First-principles data

thermal-mode ALD of Mo3Si, step 1 MoO2Br2, step 2 SiCl4, step 3 H2, on the Si-terminated Mo3Si(110) growth surface, doses: 10 Pa for 2 s then 100 Pa for 10 s then 100 Pa for 10 s, with 5 s purges by a mean-field microkinetic model on RPBE//rev-vdW-DF2 (worse than guessing on published processes) (remark: this model missed its lab check; saturation is unsure, as dense layers rebuild the surface; no growth of Mo3Si, with solid SiO2 favoured; that may be false, as this functional puts deposition too far uphill; not yet steady) => net Mo growth per cycle (300 °C) 0.059 atoms/nm², net Si growth per cycle (300 °C) 0.00 atoms/nm²
thermal ALD of MoSi2 on Si-terminated tetragonal MoSi2(112) from MoCl4, then SiH4, then H2, doses: 10 Pa for 2 s then 100 Pa for 10 s then 100 Pa for 10 s, with 5 s purges by a mean-field microkinetic model on optB88-vdW//rev-vdW-DF2 (worse than guessing on published processes) (remark: this model missed its lab check; some by-products' volatility is assumed; saturation is unsure, as dense layers rebuild the surface; no growth of MoSi2; that may be false, as this functional puts deposition too far uphill) => net Mo growth per cycle (100 °C) 0.00 atoms/nm², net Si growth per cycle (100 °C) 0.00 atoms/nm²
Mo deposition on an Mo(110) substrate by thermal ALD with sequential exposures to MoO2Br2 and then HCHO, doses: 10 Pa for 2 s then 100 Pa for 10 s, with 5 s purges by a mean-field microkinetic model on RPBE//rev-vdW-DF2 (worse than guessing on published processes) (remark: this model missed its lab check; saturation is unsure, as dense layers rebuild the surface; no growth of Mo; that may be false, as this functional puts deposition too far uphill) => net Mo growth per cycle (100 °C) 0.00 atoms/nm², net Mo growth per cycle (200 °C) 0.00 atoms/nm², net Mo growth per cycle (300 °C) 0.00 atoms/nm², net Mo growth per cycle (400 °C) 0.00 atoms/nm²